{"compound": "Nb₆CN₅", "space_group": "No. 10", "method": "PBE", "computed bandgap [eV]": 0.00}
{"compound": "SnHfO₄", "space_group": "No. 115", "method": "HSE06@PBE", "computed bandgap [eV]": 3.14}